Computed values

rev-vdW-DF2 run on Pb2CaSbBr2Cl in P4/mmm finished: C33 = 69.03 GPa, C44 = 8.53 GPa, Hill-averaged Poisson ratio = 0.312, speed of sound (longitudinal, polycrystalline) = 3.071 km s⁻¹, aggregate shear-wave velocity VS = 1.604 km s⁻¹, θD from the mean sound velocity = 163.2 K
HSE06 hybrid DFT run on TaAu2 in P63/mmc finished: C33 = 323.0 GPa, C44 = 36.29 GPa, Hill-averaged Poisson ratio = 0.384, speed of sound (longitudinal, polycrystalline) = 3.852 km s⁻¹, aggregate shear-wave velocity VS = 1.670 km s⁻¹, θD from the mean sound velocity = 216.2 K
SG4 run on RbAgSe in P4/nmm finished: C33 = 33.17 GPa, C44 = 10.22 GPa, Hill-averaged Poisson ratio = 0.279, speed of sound (longitudinal, polycrystalline) = 2.739 km s⁻¹, aggregate shear-wave velocity VS = 1.516 km s⁻¹, θD from the mean sound velocity = 167.2 K
HSE12s run on SrPbP in P4/nmm finished: C33 = 86.69 GPa, C44 = 19.82 GPa, Hill-averaged Poisson ratio = 0.255, speed of sound (longitudinal, polycrystalline) = 3.507 km s⁻¹, aggregate shear-wave velocity VS = 2.011 km s⁻¹, θD from the mean sound velocity = 214.0 K
DFT (PBEsol) run on GeSi5C5Sn in P3m1 finished: C33 = 370.7 GPa, C44 = 42.49 GPa, Hill-averaged Poisson ratio = 0.301, Vickers hardness predicted by an empirical model = 11.37 GPa, speed of sound (longitudinal, polycrystalline) = 7.814 km s⁻¹, aggregate shear-wave velocity VS = 4.169 km s⁻¹
DFT-LDA run on AgBiF4 in P4/mmm finished: C33 = 121.8 GPa, C44 = 19.01 GPa, Hill-averaged Poisson ratio = 0.370, speed of sound (longitudinal, polycrystalline) = 4.158 km s⁻¹, aggregate shear-wave velocity VS = 1.886 km s⁻¹, θD from the mean sound velocity = 261.2 K
HSE06+D3(BJ) run on MgThI6 in P-31m finished: C33 = 51.57 GPa, C44 = 4.57 GPa, Hill-averaged Poisson ratio = 0.248
DFT (PBEsol) run on ScMo5 in P4/mmm finished: C33 = 301.4 GPa, C44 = 79.86 GPa, direction-averaged Drude plasma frequency = 5.517 eV, ab-plane unscreened plasma frequency = 6.199 eV, c-axis Drude plasma frequency = 3.803 eV, direction-averaged ρλ = 8.883 10⁻¹⁶ Ω m²